First-principles data

Within r2SCAN, from the optical spectrum, LuMgPd2 (P6_3/mmc) is found to have a free-carrier plasma frequency ωp of 4.89 eV.
Within PBEsol, from the optical spectrum, SrSb2 (Fd-3m) (wavelength: 532, thickness: 10) is found to have a free-carrier plasma frequency ωp of 7.12 eV.
Within r2SCAN, from the optical spectrum, Pd3Ag5Cd8 (Pmm2) is found to have a free-carrier plasma frequency ωp of 7.74 eV.
Within PBE, from the optical spectrum, Heusler Cu2ZrAl (Fm-3m) (wavelength: 633, thickness: 10) is found to have a free-carrier plasma frequency ωp of 5.24 eV.
Li19Nb3Rh2Te5 (P4mm) (wavelength: 633, thickness: 10) was studied in r2SCAN, from the optical spectrum, where its free-carrier plasma frequency ωp equals 2.31 eV.
SeIBr2 (Imm2) (wavelength: 633, thickness: 10) was studied in r2SCAN, from the optical spectrum, where its free-carrier plasma frequency ωp equals 3.49 eV.
Within r2SCAN, from the optical spectrum, Li2PdSn2 (I4_1/amd) is found to have a free-carrier plasma frequency ωp of 5.72 eV.
L10 PdZn (P4/mmm) was studied in r2SCAN, from the optical spectrum, where its free-carrier plasma frequency ωp equals 7.43 eV.